r2SCAN on HSE06 geometries gives the phosphorus–titanium complex (PSi–TiHf) in tetragonal HfSiO₄ (I4₁/amd, #141) (charge -3, spin 1, about C1 symmetry, nucleus: P with 3 O at 1.56 to 1.60 Å and 1 Si at 2.33 Å, part of the defect, 2.88 Å from the atom with the most spin) (remark: the isotropic part lacks core polarization) an isotropic component of the phosphorus-31 hyperfine tensor of 2.52 MHz and a ³¹P dipolar HFC A_dip (A∥ = A_iso + 2A_dip) of 1.99 MHz.
HSE gives S on P's site next to S on P's site in zinc-blende GaP (F-43m) (charge +1, spin 1/2, about C2v symmetry, nucleus: P with 4 Ga at 2.32 to 2.36 Å, 6.0 Å from the atom with the most spin, mean of 2 alike) (remark: this charge is never the stable one; the isotropic part lacks core polarization) an isotropic component of the phosphorus-31 hyperfine tensor of 59.0 MHz and a ³¹P dipolar HFC A_dip (A∥ = A_iso + 2A_dip) of 2.99 MHz.